Crystal, Space group, Case, Theory, Density of states within about 0.4 eV of the Fermi energy [states/eV per atom]
HfTa3C4, R-3m, under +3% of biaxial strain in the (111) plane, GGA-PBE, 0.327
La3InC, Pm-3m, "neutral indium monovacancy, 40 atoms per supercell", revPBE, 0.782
Hf4C3N, R-3m, "zirconium at the hafnium position (next to 6 C), biaxial ε∥ = -0.5% in (0001) ({111} in cubic indices), 6.25% Zr", GGA-PBE, 0.155
PdAuIn8, C222, -, WC, 0.462
C54 TiGe2, -, "hafnium at the titanium position, doped with 25% hafnium", LDA, 0.353
Nb2CSn MAX phase, P6_3/mmc, "chlorine at the carbon position, 1 of 8 replaced", r²SCAN, 0.520
TaWMo2, P2/m, -, LDA (VWN), 0.465
FeB-type LaSi, Pnma, "indium at the silicon position, doped with 25% indium", r²SCAN, 0.803